| Crystal | Symmetry | Case | Method | Result | measured |
|---|---|---|---|---|---|
| K2MgCl2I2 | I4/mmm | at 0.5 GPa | MN12-SX | calculated smallest direct gap 4.856 eV; median energy of optical transitions 9.162 eV | - |
| paraelectric thiourea (CH4N2S) | - | - | LDA | calculated smallest direct gap 3.030 eV | - |
| orthorhombic zinc germanium nitride | No. 33 | - | M06-2X | calculated smallest direct gap 6.757 eV | band gap 3.4 eV (photoluminescence) |
| Sr4CdS5 | No. 87 | lattice parameters set to Sr4PbS5 values | GGA-PBEsol | calculated smallest direct gap 1.960 eV | - |
| KScSe2 | P3m1 | - | DD-RSH-CAM | calculated smallest direct gap 3.308 eV | - |
| CoAlCl6 | No. 12 | - | r2SCAN+rVV10 | calculated smallest direct gap 1.898 eV | - |
| Pb6CdSe7 | No. 139 | - | HSE | calculated smallest direct gap 0.974 eV | - |
| Sc2SSe2 | No. 12 | - | HSE | calculated smallest direct gap 2.390 eV | - |